When the V_Si–O complex in titanium monosilicide [Pnma] is calculated with r2SCAN (remark: not checked against measurements), the log10 of the vacancy-to-host-atom ratio at which half of the oxygen is trapped at 100 °C is -44.0, the log10 of the vacancy-to-host-atom ratio at which half of the oxygen is trapped at 400 °C is -24.5 and the log10 of the vacancy-to-host-atom ratio at which half of the oxygen is trapped at 800 °C is -15.5.
When O trapped at a vacancy of Nb in NbAl3 [I4/mmm] is calculated with PBEsol on rescaled r2SCAN geometries (remark: not checked against measurements), the log10 of the vacancy-to-host-atom ratio at which half of the oxygen is trapped at 100 °C is -25.3, the log10 of the vacancy-to-host-atom ratio at which half of the oxygen is trapped at 400 °C is -14.3 and the log10 of the vacancy-to-host-atom ratio at which half of the oxygen is trapped at 800 °C is -9.2.